* parallel bilayer of CdI2-type CaCl2 on InSe sliding from AbbA BcA to AbbA CaB stacking, sites lettered from the bottom, anions in capitals, strained to a common lattice: optB86b-vdW (remark: not checked against measurements) cell parameter a 4.036 Å, change in the electrostatic potential offset (upper vacuum plateau minus lower) -68.9 mV, reversible 2D polarisation P_⊥ (half the absolute change in perpendicular dipole moment per unit area) 0.305 pC/m
* bilayer of WSSe (S-W-Se from the bottom) on WSSe (Se-W-S from the bottom) sliding from AbA BaB to AbA CbC stacking, sites lettered from the bottom, anions in capitals: rev-vdW-DF2 (remark: not checked against measurements) lattice constant a (taken from the isolated layer and kept fixed) 3.234 Å
* 4-layer stack of BN in Ab Bc Cb Bc stacking, sites lettered from the bottom, anions in capitals: rev-vdW-DF2 (remark: not checked against measurements) lattice constant a (taken from the isolated layer and kept fixed) 2.509 Å, interlayer binding energy per interface 21.03 meV/Å², electrostatic potential jump from the vacuum below to the vacuum above 138.4 mV, vertical 2D polarization (up is positive) 1.225 pC/m
* parallel-aligned van der Waals bilayer of ZrSe2 atop GaSe undergoing the AbbA BcA to AbbA CaB sliding transition, sites lettered from the bottom, anions in capitals, strained to a common lattice: r2SCAN+rVV10 (remark: not checked against measurements) cell parameter a 3.769 Å, GaSe layer biaxial strain 0.49 %, ZrSe2 layer biaxial strain -0.59 %, change in the electrostatic potential offset (upper vacuum plateau minus lower) 92.3 mV, reversible 2D polarisation P_⊥ (half the absolute change in perpendicular dipole moment per unit area) 0.409 pC/m, interlayer binding energy (in AbbA BcA stacking) 16.38 meV/Å²
* parallel bilayer WSe2 on the sliding pathway with initial state AbA BcB and final state AbA CaC, under a vertical pressure of 1 GPa, sites lettered from the bottom, anions in capitals: r2SCAN+rVV10 (remark: not checked against measurements) lattice constant a (taken from the isolated layer and kept fixed) 3.303 Å, change in the electrostatic potential offset (upper vacuum plateau minus lower) 123.4 mV, reversible 2D polarisation P_⊥ (half the absolute change in perpendicular dipole moment per unit area) 0.546 pC/m, interlayer sliding barrier 20.39 meV per unit cell, interlayer sliding barrier per unit area 2.158 meV/Å², maximum interlayer shear stress 568 MPa
* a stack of MoS2, WS2 and MoS2 (bottom to top) in AbA BcB CbC stacking, sites lettered from the bottom, anions in capitals, strained to a common lattice: DFT-LDA (remark: not checked against measurements) cell parameter a 3.124 Å, electrostatic potential jump from the vacuum below to the vacuum above -80.1 mV, vertical 2D polarization (up is positive) -0.709 pC/m
* antiparallel bilayer PtSe2 sliding from AbC AcB to AbC BaC stacking, under a vertical pressure of 1 GPa, sites lettered from the bottom, anions in capitals: r2SCAN+rVV10 (remark: not checked against measurements) lattice constant a (taken from the isolated layer and kept fixed) 3.687 Å, change in the electrostatic potential offset (upper vacuum plateau minus lower) -196.5 mV, reversible 2D polarisation P_⊥ (half the absolute change in perpendicular dipole moment per unit area) 0.870 pC/m, interlayer sliding barrier 35.30 meV per unit cell, interlayer sliding barrier per unit area 2.998 meV/Å², maximum interlayer shear stress 712 MPa
* 5-layer stack of MoS2 in AbA BcB CbC BaB AbA stacking, sites lettered from the bottom, anions in capitals: optB86b-vdW (remark: not checked against measurements) lattice constant a (taken from the isolated layer and kept fixed) 3.161 Å, interlayer binding energy per interface 25.29 meV/Å², electrostatic potential jump from the vacuum below to the vacuum above -118.3 mV, vertical 2D polarization (up is positive) -1.047 pC/m